With HSE06, we obtain for one N atom replacing one O atom in amorphous In-Zn oxide (In:Zn atomic ratio 1:5) (at an O site originally bonded to Zn at 1.94 Å, In at 2.09 Å, In at 2.25 Å) (remark: a learned potential made the glass; not checked against measurements, and a related check on crystals missed; a single hole may be bound too weakly; one site in one model; may include the glass's own relaxation) a (0/+1) defect level below the bottom of the conduction band of -0.13 eV, a (−1/0) defect level below the bottom of the conduction band of 0.73 eV, a (0/+1) defect level above the top of the valence band of 2.25 eV and a (−1/0) defect level above the top of the valence band of 1.39 eV.